| formula | space group | theory | L* (CIELAB colour) | a* value | b* | CIELAB chroma C* |
|---|---|---|---|---|---|---|
| Ca$_4$PdAg$_3$ intermetallic | P4/mmm | DFT (r2SCAN) | 87 | -3 | 14 | 14 |